Calculated properties

PBEsol with Hubbard-I f levels gives LiSm2Ir2 (space group Immm) a computed energy gap within Hubbard-I (either gapless or with a 4f level as a gap edge) of 0.00 eV.